Formula	Case	Method	Remark	Result
zinc blende AlP	H interstitial, N_defect = 1e20 cm^-3, charge state -1, free-carrier scattering omitted	PBEsol (partly with r²SCAN force constants) + T-matrix and Boltzmann transport	the same calculation in r2SCAN missed its lab check on dopants that give free carriers; the defect's scattering is probably a little low; rough, as an atom is too loosely held to be harmonic	average rate of phonon scattering by defects at 1 THz from bond-stiffness changes alone 120 ns⁻¹; average rate of phonon scattering by defects at 1.5 THz from bond-stiffness changes alone 29 ns⁻¹; average rate of phonon scattering by defects at 2 THz from bond-stiffness changes alone 17 ns⁻¹; average rate of phonon scattering by defects at 3 THz from bond-stiffness changes alone 43 ns⁻¹; average rate of phonon scattering by defects at 4 THz from bond-stiffness changes alone 77 ns⁻¹; average rate of phonon scattering by defects at 6 THz from bond-stiffness changes alone 32 ns⁻¹
hexagonal InN	B-for-In substitution, 1E20 defects/cm3, defect charge +1 e, 1 unpaired e⁻, B relaxed away from the ideal site, free-carrier scattering not included	PBEsol (partly with r²SCAN force constants) + T-matrix and Boltzmann transport	the same calculation in r2SCAN missed its lab check on dopants that give free carriers; the defect's scattering is probably a little low; leaves out scattering by the defect's spin or reorientation; from a small supercell, whose images affect the defect strongly; the host's gap nearly or wholly closes in this functional; sensitive to a small gap between the defect's levels	average rate of phonon scattering by defects at 0.5 THz from bond-stiffness changes alone 0.049 ns⁻¹; average rate of phonon scattering by defects at 1 THz from bond-stiffness changes alone 0.82 ns⁻¹; average rate of phonon scattering by defects at 1.5 THz from bond-stiffness changes alone 5.1 ns⁻¹; average rate of phonon scattering by defects at 2 THz from bond-stiffness changes alone 23 ns⁻¹; average rate of phonon scattering by defects at 3 THz from bond-stiffness changes alone 66 ns⁻¹; average rate of phonon scattering by defects at 4 THz from bond-stiffness changes alone 75 ns⁻¹